Computed values

According to PET-OMAD-S (machine-learned potential), a (1 0 0)-oriented tetragonal ordered Si$_{1.5}$Ge$_{0.5}$C surface (space group I$\bar{4}$m2, tetragonal) (9.8 Å film) has a surface formation energy of 1.30 J/m^2.